Computed values

Pt(111) on a Si2CN4(100) substrate by r2SCAN+rVV10 (remark: this method failed a lab check: work of separation) -> work of separation W_sep 1.77 J/m²
HfNI/MoSeTe vdW heterojunction by r2SCAN+rVV10 -> interlayer adhesion energy 16.2 meV/Å², vdW gap width 3.86 Å, potential step due to the interface dipole -0.0806 eV
Zr2Si(211)/Bi12GeO20(110) by r2SCAN+rVV10 with HSE06 band edges (remark: this method failed a lab check: a barrier's change between two metals on one substrate) -> Schottky barrier height for electrons 1.18 eV, Schottky barrier height for holes 2.20 eV
monoclinic HfO2(10-1) on an AgBr(110) substrate by r2SCAN+rVV10 -> work of separation W_sep 0.916 J/m², minimum distance across the interface d_min 2.08 Å, interface dipole potential step ΔV -0.792 eV
Cu2O(111)/AlN(10-10) stack by r2SCAN+rVV10 with HSE06 band edges -> hole barrier from Cu2O into AlN 1.37 eV, electron barrier from AlN into Cu2O -2.32 eV
CoNi2 (Cmcm, #63) by DFT (r2SCAN) -> site magnetic moment (max.) 2.03 μB, net magnetization 1.23 T, abs(P(E_F)) 69 %, min(E_non-FM) − E_FM 70 meV per magnetic atom
HfN(100) on a Cs2HgO2(001) substrate by r2SCAN+rVV10 -> minimum distance across the interface d_min 1.84 Å, interface dipole potential step ΔV -0.248 eV
InxGa1−xN (x = 0.25)/GaN heterostructure, strained to GaN (0001) by HSE06+SOC -> electron barrier from In0.25Ga0.75N into GaN 0.656 eV, calculated band gap E_g of In0.25Ga0.75N 2.30 eV, calculated band gap E_g of GaN 3.22 eV
Ti5Al2C3(0001) on a HfS2(0001) substrate by r2SCAN+rVV10 -> minimum distance across the interface d_min 2.33 Å, interface dipole potential step ΔV -0.517 eV
Fm-3m TiN(100) on P63/mmc AgCoO2(10-10) by r2SCAN+rVV10 (remark: this method failed a lab check: work of separation) -> work of separation W_sep 1.55 J/m²
Li(100) on a Ni2In3(01-11) substrate by r2SCAN+rVV10 -> work of separation W_sep 1.71 J/m², minimum distance across the interface d_min 2.41 Å, contact potential -1.22 eV
LaAsTe(001) on a MoSe2(0001) substrate by r2SCAN+rVV10 -> work of separation W_sep 0.432 J/m², minimum distance across the interface d_min 3.30 Å, interface dipole potential step ΔV -0.249 eV
Fd-3m Fe3O4(100) on Fm-3m CrN(100) by r2SCAN+rVV10 with HSE06 band edges (remark: this method failed a lab check: a barrier's change between two metals on one substrate) -> Schottky barrier height for electrons 0.793 eV, Schottky barrier height for holes 0.825 eV
Ag(111) on a Cu2GeS3(010) substrate by r2SCAN+rVV10 -> minimum distance across the interface d_min 2.51 Å, interface dipole potential step ΔV -0.555 eV
PdAs2(110) on a NaInSe2(10-14) substrate by r2SCAN+rVV10 (remark: this method failed a lab check: work of separation) -> work of separation W_sep 0.586 J/m²
RbDyO2(10-14) on a CuInSe2(101) substrate by r2SCAN+rVV10 -> work of separation W_sep 0.534 J/m², minimum distance across the interface d_min 1.80 Å, interface dipole potential step ΔV -1.88 eV